DFT results

gas-phase reaction PtCl2(CO)2 + CH3CH2OH → Pt(CH3CH2O)Cl(CO)2 + HCl by ωB97X-D3(BJ) -> entropy change from separated reactants to the transition state on the singlet potential energy surface at 298 K and 1 bar -166.9 J/(mol K), ZPE correction to the singlet barrier height measured from the isolated reactants 3.5 kJ/mol
vapor-phase ligand metathesis of SiH2ICH2CH3 with Zn(C2H5)2 giving SiH2(CH2CH3)2 and Zn(C2H5)I by ωB97X-D3(BJ) -> entropy change from separated reactants to the transition state on the singlet potential energy surface at 298 K and 1 bar -195.4 J/(mol K), ZPE correction to the singlet barrier height measured from the isolated reactants 3.1 kJ/mol
gas-phase oxygen transfer Rh(Me-amd)(CO)2 + N2O → RhO(Me-amd)(CO)2 + N2, Me-amd: N,N'-dimethylacetamidinate by ωB97X-D3(BJ) -> entropy change from separated reactants to the transition state on the singlet potential energy surface at 298 K and 1 bar -131.4 J/(mol K), ZPE correction to the singlet barrier height measured from the isolated reactants -7.7 kJ/mol
gas-phase reaction Ga(C2H5)2Cl + HCl → Ga(C2H5)Cl2 + C2H6 by ωB97X-D3(BJ) -> entropy change from separated reactants to the transition state on the singlet potential energy surface at 298 K and 1 bar -142.1 J/(mol K), ZPE correction to the singlet barrier height measured from the isolated reactants 0.6 kJ/mol
abstraction reaction RhCl(CO)2 + GeH3 → Rh(CO)2 + GeH3Cl in the gas phase by ωB97X-D3(BJ) -> entropy of activation at 298 K and 1 bar (doublet pathway, from separated reactants) -143.5 J/(mol K), zero-point energy correction to the activation enthalpy from separated reactants (doublet pathway) 4.0 kJ/mol
gas-phase reaction Ti(OH)Br3 + H2O → Ti(OH)2Br2 + HBr by ωB97X-D3(BJ) -> entropy change from separated reactants to the transition state on the singlet potential energy surface at 298 K and 1 bar -153.2 J/(mol K), ZPE correction to the singlet barrier height measured from the isolated reactants -6.6 kJ/mol
the gas-phase oxidative addition RhH(CO)3 + Cl2 → RhHCl2(CO)3 by ωB97X-D3(BJ) (remark: spin-contaminated) -> entropy change from separated reactants to the transition state on the singlet potential energy surface at 298 K and 1 bar -136.1 J/(mol K), ZPE correction to the singlet barrier height measured from the isolated reactants 0.2 kJ/mol